First-principles data

amorphous SiO2 with 4.1 OH per 100 Å² of surface, reaction O-H* + Ru(EtCp)2 → O-Ru(EtCp)* + EtCpH (Ru(EtCp)2 = bis(ethylcyclopentadienyl)ruthenium) at a full inhibitor layer of bis(dimethylamino)dimethylsilane (bound by SiMe2(NMe2)2 + H* → SiC4H12N* + C2H7N; 2.1 per nm²), slab cell with a surface area of 1.45 nm² by r2SCAN+rVV10 (remark: one patch of a glass that a learned potential made; the slab has a lower form) => Bader charge of the reacting O atom at the transition state -1.47 e, Bader charge of the reacting H atom at the transition state 0.42 e, Bader charge of the reacting Ru atom at the transition state 0.77 e, Bader charge of the reacting C atom at the transition state -0.20 e